Calculated properties

an extra Co atom in organosilicate glass (SiCOH) with two methyl groups to three Si, charge +2, Fermi level at mid-gap, mean over cells' lowest sites by r2SCAN (remark: not checked against measurements; the glass is a bond-switching model) -> solution energy (against bulk Co) 4.50 eV, solution energy (against a free Co atom) -0.13 eV
1L-HfSe2 on polar 1L-In2S3 (α-In2Se3 type), cells: 1×1 on 1×1, strained to fit: polar layer, polar-layer dipole: from away (initial) to toward HfSe2 (final) by rev-vdW-DF2 with spin-orbit coupling (remark: not checked against measurements; rough, as the gap is nearly or fully closed) -> change in the mean electrostatic potential at HfSe2's atoms relative to the polar layer's 1.249 V
bixbyite indium oxide, P_In defect, charge state +2, C2 symmetry by PBEsol at r2SCAN's lattice -> mean distance from P to 4 O neighbours (for the defect's P) 1.585 Å
NH3 adsorption complex on an isolated two-dimensional WS2 single layer, non-dissociative adsorption, θ = 0.72 nm⁻² by r2SCAN+rVV10 -> deformation energy of the surface 0.00 eV, deformation energy of the adsorbate 0.00 eV, interaction energy of the deformed adsorbate and surface -0.16 eV, nonlocal dispersion term of the adsorption energy -0.10 eV, zero-point energy change on adsorption 0.02 eV, highest harmonic wavenumber of the adsorbate 3588 cm-1